First-principles data

compound, symmetry, functional, high-frequency dielectric constant (HSE06)
CsHfO(AsO4), Pna21, "HSE06, on the structure from r²SCAN", 2.98